Calculated properties

We ran HSE on BaSrTe4O12 in Amm2 (remark: doubtful: it includes the strain energy of another functional's geometry) and found that its energy of mixing from BaTe2O6 and SrTe2O6 in the Cmcm structure is 1.425 meV/atom.